Calculations on the 121Sb Mössbauer spectrum of CdLiCs2Sb2 (Ibam) with r2SCAN+rVV10 yield a Sb IS vs. InSb of 0.23 mm/s, an eQV_zz(Sb) of 3.52 mm/s, an antimony electric field gradient (Vzz) of -8.03 ×10²¹ V/m² and an electric field gradient asymmetry η at the antimony nucleus of 0.51.

Calculations on Sr2Mg2Cu (C2/c) with r2SCAN meta-GGA yield an interband contribution to ε2 at 0.5 eV of 84, an interband contribution to ε2 at 0.75 eV of 51, an interband contribution to ε2 at 1 eV of 32, an interband contribution to ε2 at 1.25 eV of 24, an interband contribution to ε2 at 1.5 eV of 15 and an interband contribution to ε2 at 2 eV of 9.1.

With r2SCAN meta-GGA, we obtain for Sr3BiO6 (P21/c) a partial DOS of Sr 4d states at EF per eV and Sr atom of 0.034, a partial DOS of Bi 6s states at EF per eV and Bi atom of 0.001, a partial DOS of Bi 6p states at EF per eV and Bi atom of 0.004 and a partial DOS of O 2p states at EF per eV and O atom of 0.61.

With r2SCAN meta-GGA, we obtain for LaPd3Si (P4mm) a spectral reflectance R(λ) at 450 nm of 46 %, a spectral reflectance R(λ) at 550 nm of 47 %, a spectral reflectance R(λ) at 633 nm of 57 % and a spectral reflectance R(λ) at 650 nm of 59 %.